Calculated properties

[r²SCAN-D4//ωB97X-D3(BJ)] gaseous Mo(PH3)⁻, sextet, anion of: (phosphine)molybdenum (remark: the ion is at best metastable): electronic energy of the octet relative to the sextet = 0.19 eV
[PBEsol on rescaled r²SCAN geometries] copper in Fm-3m, cubic, O trapped at a vacancy, O next to 4 Cu, including the vacancy's formation, O taken from H2O with release of H2 (remark: not checked against measurements): solution energy E_sol excluding zero-point energy = 3.13 eV, ZPE-corrected solution energy (ZPE from r2SCAN) = 2.89 eV
[transition-state theory on rev-vdW-DF2//r²SCAN+rVV10] bare W(110) slab, bis(cyclopentadienyl)dimethylhafnium adsorbed on a full inhibitor layer of acetic acid (bound by AcOH → C2H3O2* + ½ H2; 7.4 per nm²), less one molecule per cell,, 1.48 nm² cell, gas at 10 Pa (remark: not checked against measurements; with estimated vibrations): base-10 logarithm of the equilibrium fractional coverage of the intact adsorbate at 250 °C, without reactions = -10.9
[PBEsol on r²SCAN geometries] an extra Si atom in amorphous Cu50Ta50, relaxed from the largest voids, mean over sites (remark: not checked against measurements; a learned potential made the glass; other atoms move most in some hops): solution energy at the transition state of the lowest-barrier hop (bulk Si reference) = 0.02 eV
[r²SCAN+rVV10] bare Ru(0001) slab, reaction [C2H3O2]* + TiCl4 → Cl* + [C2H3O2]TiCl3* at a full inhibitor layer of acetic acid (bound by AcOH → C2H3O2* + ½ H2; 7.6 per nm²), less one molecule per cell,, 1.57 nm² cell (remark: not checked against measurements): energy of the adsorbed products relative to the separated reactants = -1.67 eV
[r²SCAN] amorphous In-Ga-Zn-O (In:Ga:Zn = 2:2:1), O atom (bonded to 2 In and 1 Ga; 3.11 Å from the defect) at interstitial H (charge -1; as a hydroxyl; nearest metals In at 2.6 Å, In at 2.6 Å, In at 2.8 Å, Zn at 3.1 Å and In at 3.2 Å) (remark: such values missed their lab check; a learned potential made the glass; metals trap two of the electrons, and in HSE06 such forms are almost never as stable as charge +1; includes a lasting rearrangement of the glass): ¹⁷O quadrupole coupling C_Q (eQV_zz/h) = 3.49 MHz, quadrupole asymmetry parameter η = 0.53
[r²SCAN on r²SCAN+rVV10 geometries] a-Si3N4 with 4.3 NH2/nm² and 4.3 NH/nm², intact adsorbed ZrCl4, coverage 0.86 per nm² (remark: one small patch, and a learned potential made the glass; the surface is metastable, as it has a lower form): ΔE_vac relative to the adsorbate-free surface = 1.72 eV
[r²SCAN + T-matrix and Boltzmann transport] α-alumina in R-3c, rhombohedral, substitutional arsenic impurity at the aluminum site, charge -2, As relaxed off the site, no free-carrier scattering, averaged over directions (remark: this method missed its lab check on dopants that give free carriers; the defect's scattering is probably a little low): lattice thermal conductivity (LTC) with 1 × 10^17 defects/cm^3 at T = 300 K = 39.5 W/m·K, lattice component of the thermal conductivity at 300 K with 1 × 10¹⁸ defects per cm³ = 39.2 W/m·K, 300 K lattice thermal conductivity at a defect density of 1E19 cm-3 = 36.7 W/m·K, lattice heat conductivity for 1 × 10²⁰ defects per cubic centimetre at 300 K = 25.6 W/m·K, lattice thermal conductivity (LTC) with 1 × 10^21 defects/cm^3 at T = 300 K = 11.8 W/m·K